DFT results

[PBE0-1/3] MgPb3SnS5 (R3m), -3.6% uniaxial strain along [0001], other dimensions held: theoretical min. direct gap = 1.396 eV, E_strain = 10.22 meV atom⁻¹, applied uniaxial stress (σ > 0 for tension) = -3.796 GPa
[SOGGA] LaYAgZn (F4̄3m): formation energy per atom = -0.24 eV atom⁻¹
[PET-MAD-S 1.6 (machine-learned potential)] Li₆TePo₂ (Immm): Hill shear modulus = 16.71 GPa, isotropic Young's modulus in the Voigt–Reuss–Hill (VRH) scheme = 41.07 GPa, highest Γ-point phonon frequency of the simulation cell = 351.8 cm-1, Poisson's ratio (Hill) = 0.229, longitudinal sound speed in the polycrystalline material = 3.271 km s⁻¹, transverse acoustic velocity vT in polycrystalline form = 1.939 km s⁻¹
[DFT (r2SCAN)] LaCuPb (P6₃mc): theoretical band gap Eg = 0.00 eV